{"compound": "tetragonal Sr₂Pt₃Ga₄Sn", "space_group": "P4̄m2", "system": "neutral Pt monovacancy (5-fold site), 30 atoms/cell", "method": "SOGGA", "DOS near EF (about ±0.4 eV) [states/eV per atom]": 0.461}
{"compound": "tetragonal La₂Pd₃Zn₄Al", "space_group": "P4̄m2", "method": "rev-vdW-DF2", "DOS near EF (about ±0.4 eV) [states/eV per atom]": 0.553}